Formula & Space group & Theory & Mean bond length at the Ni site for 10-fold coordination [angstrom] \\
\hline
PtNi3Ge4 & Pm & DFT (r2SCAN) & 2.598 \\
Rh4Cu3NiAl4 & Amm2 & DFT (r2SCAN) & 2.735 \\
orthorhombic ZrCo$_{5}$NiSi$_{6}$ & Cmm2 & DFT (PBEsol) & 2.419 \\